Calculated properties

SiH₃CH₃ adsorbed on F-precovered (17.7 nm⁻²) Si-terminated Mo₃Si(110), A = 1.35 nm²
functional: r²SCAN+rVV10//rev-vdW-DF2
remark: the same calculation in rev-vdW-DF2 missed its lab check on clean surfaces; the surface itself rearranges; it binds differently on the clean surface
change in E_ads with respect to the pristine surface (positive = less strongly bound): 1.29 eV

decomposition of surface-bound CH₃OH to surface-bound CH₃O and H on Mo(110) with 12.5 coadsorbed CO per nm², A = 1.12 nm²
functional: rev-vdW-DF2
O-H bond length in the transition state (breaking bond): 1.19 Å
magnitude of the TS imaginary frequency with the slab atoms held fixed: 967 cm-1
q_ads(TS), net Bader charge: -0.22 e
zero-point vibrational energy correction to the forward reaction barrier: -0.17 eV

the gas-phase protolysis Ru(MeCp)2 + HI → Ru(MeCp)I + MeCpH, MeCpH: 1-methylcyclopentadiene
functional: transition-state theory with Eckart tunneling on PW6B95-D3(BJ)//ωB97X-D3(BJ)
remark: the same calculation in ωB97M-V missed its lab check on rates
log10 of the bimolecular rate constant in cm³/(molecule·s) at 100 °C (high-pressure limit): -29.4
log10 of the bimolecular rate constant in cm³/(molecule·s) at 200 °C (high-pressure limit): -24.8
log10 of the bimolecular rate constant in cm³/(molecule·s) at 300 °C (high-pressure limit): -22.6
log10 of the bimolecular rate constant in cm³/(molecule·s) at 400 °C (high-pressure limit): -21.2

(Nd, Al) co-substituted perovskite BaTiO₃ (2 Nd on Ba sites and 2 Al on Ti sites per 8 formula units), one quasi-random cell, stress-free, space group Cm, pseudocubic axes a ≤ b ≤ c, single domain at 0 K and fixed strain
functional: DFT (PBEsol)
remark: the same calculation in r2SCAN+rVV10 missed its lab check; the cell is polar, so this may be a frozen ferroelectric's response
Tr(ε_static)/3: 148
static κ along the a axis: 310
ε_b(0): 66.5
static permittivity ε_c: 66.5

4H-SiC(0001̄) (top C atoms each bonded to one H) after replacing 1.0 H/nm² with Br, reaction H(surface) + 1/2 Br2(g) → Br(surface) + 1/2 H2(g), cell area 0.98 nm²
functional: r²SCAN+rVV10
remark: this method missed its lab check on metals; on the hexagonally stacked one of this polytype's two terraces
avg. reaction energy, zero to current coverage: -0.05 eV

reaction TiBr4* → TiBr3* + Br* on Al-terminated γ-TiAl(110) precovered with 8.8 CH3 per nm², A = 1.37 nm²
functional: optB88-vdW//rev-vdW-DF2
remark: the same calculation in rev-vdW-DF2 missed its lab check on clean surfaces' barriers; the surface itself rearranges; counts from the reactant's rearranged layer; the top may be too high, as its layer is in a higher form than the reactant's; the search may have missed a lower arrangement of the layer; may include a further rebuilding of the surface; the layer is metastable; only an estimate, as no saddle converged; it binds differently on the clean surface
coverage-induced shift of the transition-state energy from its clean-surface value, both relative to the gas phase: 2.22 eV

gaseous InMe2Cl, name: chlorodimethylindium
functional: binary-encounter-Bethe (BEB) theory on Hartree-Fock orbitals with an ωB97M-V threshold
remark: this method missed its lab check
maximum total ionisation cross section by electron impact: 13.1 Å²

gaseous AlMe2(GeH3), name: (germyl)dimethylaluminium
functional: G0W0@ωB97X-D3(BJ)//ωB97X-D3(BJ)
remark: not checked against measurements
binding energy of occupied level 2, counted from the highest, with levels of like energy grouped: 10.4 eV
binding energy of occupied level 3, counted from the highest, with levels of like energy grouped: 11.8 eV
binding energy of occupied level 4, counted from the highest, with levels of like energy grouped: 13.2 eV
binding energy of occupied level 5, counted from the highest, with levels of like energy grouped: 13.9 eV
binding energy of occupied level 6, counted from the highest, with levels of like energy grouped: 14.2 eV
binding energy of occupied level 7, counted from the highest, with levels of like energy grouped: 17.8 eV

transition state of the gas-phase reaction Hf(MeCp)2(CH3)2 + Si(OH)(CH3)(OSiH3)2 → Hf(OSi(CH3)(OSiH3)2)(MeCp)(CH3)2 + MeCpH, singlet path; second reactant: a molecular model of a silanol beside a methyl; surface modeled: a low-k organosilicate; MeCpH: 1-methylcyclopentadiene
functional: ωB97X-D3(BJ)
length of the forming H–C bond: 1.40 Å
BO_Mayer(H–C) of the forming bond: 0.50

amorphous Al2O3 between TiN(001) electrodes with 5.2 more O per nm², O atom (bonded to 1 Si at 1.71 Å and 2 Al at 2.00 Å; bonded to the added Si; 3.8 Å into the amorphous Al2O3 from the electrode's outer plane) at Si on Al's site (2.2 Å into the amorphous Al2O3 from the electrode's outer plane) in a stack
functional: PBEsol ΔSCF on r²SCAN geometries
remark: atoms' shifts narrowly missed their lab check; one small model of the interface; the stack has a lower, rebuilt form
O 1s core-level shift relative to the same atom in the defect-free structure: 0.61 eV
contribution of initial-state effects to the oxygen 1s XPS shift compared with the same atom without the defect: 0.60 eV
final-state relaxation contribution to the O 1s BE shift vs. the same atom with no defect: 0.01 eV

amorphous oxide with a metal composition of In:Ga:Zn = 4:1:1, O atom (bonded to 1 In and 2 Ga at 1.80 to 2.08 Å), sample 6, generated by quenching, no defect introduced
functional: r²SCAN with semicore states
remark: such values missed their lab check; a learned potential made the glass
¹⁷O quadrupole coupling constant (C_Q): 5.43 MHz

a-InGaZnO₄ (6.9 OH/nm²), band of the symmetric C-H stretch of CH3 bonded to C (2 modes per cell) at the reacting site before the step O-H* + O-SiH2(NEt2)* → (O)2SiH2* + HNEt2 (earlier: SiH2(NEt2)2 binds at O-H and loses NEt2 as HNEt2), simulation cell of 1.2 nm²
functional: DFT (PBEsol)
remark: not checked against measurements; one small patch, and a learned potential made the glass; rough, from few k-points
infrared intensity per cell, sum of the two in-plane polarizations: 20 km/mol